First-principles data

Crystal & Symmetry & Case & Method & Remark & Result \\
\hline
ordered Sn0.25Si0.75 & #156 & - & PBEsol & - & density of electronic states g(E) within roughly 0.4 eV on either side of the Fermi level 0.125 states/eV per atom \\
Al4N3P & I-42m & on the lattice of Ga4N3P & PBEsol & - & theoretical smallest valence-to-conduction band gap at the same k-point 1.111 eV \\
TaTi3CN3 & #123 & - & HSE06 & without LO-TO splitting & top zone-centre optical mode 703 1/cm \\
Zn2Ni3Cr & #123 & - & rev-vdW-DF2 & - & density of electronic states g(E) within roughly 0.2 eV on either side of the Fermi level 0.701 states/eV per atom \\
Bi2Sr2O7 & #74 & -0.8% [001] uniaxial strain & r2SCAN+D3(BJ)+SOC & - & average volume per atom 14.9 A^3/atom \\
Rb2NbSeI2Br3 & Fmm2 & - & mBEEF & doubtful & harmonic mean of the directional hole effective masses 1.387 m_e \\
AlCu4Sc & #216 & - & LDA & - & density of electronic states g(E) within roughly 0.2 eV on either side of the Fermi level 0.175 states/eV per atom \\
Nb3MoC2N2 & #156 & - & HSE12+SOC & - & average volume per atom 10.7 A^3/atom \\
SnAu & #191 & - & PBEsol & - & density of electronic states g(E) within roughly 0.2 eV on either side of the Fermi level 0.493 states/eV per atom \\
SnNiNb & #216 & - & PBEsol & without LO-TO splitting & top zone-centre optical mode 224 1/cm \\
VTe2 (vanadium(IV) telluride) & #164 & [1-100]–[0001] shear strain: +3.6% & r2SCAN+SOC & - & theoretical energy gap 0.00 eV \\
VS2 (vanadium(IV) sulfide) & #166 & at the lattice parameters of TaS2 & r2SCAN+rVV10 & - & total magnetic moment per atom 0.33 μ_B/atom \\
HgBe4S5 & #160 & - & r2SCAN & - & formation enthalpy -0.94 eV per atom \\
ZnLi2Ba3 & #123 & - & PBEsol & - & ρλ perpendicular to the c-axis 18.18 10⁻¹⁶ Ω m²; ρ × λ parallel to the c axis 18.23 10⁻¹⁶ Ω m²; VRH Poisson's ratio 0.227; polycrystalline P-wave velocity 2.668 km s⁻¹; polycrystalline shear wave velocity 1.586 km s⁻¹; Debye temperature from elastic wave velocities 156.6 K \\
Al2Co2Si & #164 & +2% [0001] uniaxial strain & r2SCAN & without LO-TO splitting & top zone-centre optical mode 391 1/cm \\
Ru3Rh2Pt & P3m1 & - & WC & - & density of electronic states g(E) within roughly 0.2 eV on either side of the Fermi level 1.135 states/eV per atom \\
Sn2AsI & #166 & at the lattice parameters of Pb2AsI & r2SCAN & without LO-TO splitting & top zone-centre optical mode 126 1/cm \\
Mo3HfCN3 & #38 & - & r2SCAN & doubtful & formation enthalpy -0.58 eV per atom \\
FrK2F3 & P-3m1 & - & PBEsol & - & average volume per atom 21.7 A^3/atom \\
SrMg2As2O8 & R-3 & - & SevenNet-l3i5 (machine-learned potential) & - & average volume per atom 12.7 A^3/atom \\
CaGeAs2O8 & #12 & - & r2SCAN+D3(BJ) & - & harmonic mean of the directional hole effective masses 1.943 m_e \\
Zr4GeC2As & #187 & - & SG4 & - & average volume per atom 16.1 A^3/atom \\
TiCdBr6 & #148 & - & PBEsol & - & bulk elastic modulus 25 GPa \\
Ga3In3S3TeSe2 & #157 & - & r2SCAN+D3(BJ) & - & crystallographic density D_x 4.883 g/cc; mean nearest-neighbor separation 2.519 Å; lattice parameter along the a axis 6.666 Å; lattice constant c 8.266 Å; average bond length from Se to its 3 closest atoms 2.593 Å; average bond length from Te to its 3 closest atoms 2.770 Å \\